Si2(CN2)N2 (Aea2) by r²SCAN -> mass density 2.24 g/cc, signed distance to the hull of all other phases (positive above) 84 meV/atom, cohesive energy (E_coh) 5.92 eV/atom